DFT results

[r²SCAN] amorphous In-Ga oxide (In:Ga = 1:2), 13 non-hydroxyl O atoms (those within 4 Å of the defect) at interstitial H (charge -1; as a hydroxyl; nearest metals Ga at 2.3 Å, Ga at 2.5 Å, In at 2.5 Å, Ga at 2.9 Å and In at 3.0 Å) (remark: not checked against measurements; a learned potential made the glass; metals trap two of the electrons, and in HSE06 such forms are almost never as stable as charge +1; includes a lasting rearrangement of the glass; without the cell's charged background, about 0.2 eV higher per unit of positive charge): average initial-state O 1s BE shift vs. the same atoms in the defect-free cell = 0.10 eV